Calculations on Ta3B2 (P4/mbm) with r2SCAN meta-GGA yield a shear strain at peak stress of 25 % and an ideal shear strength on the (001) plane along the a axis of 39.2 GPa.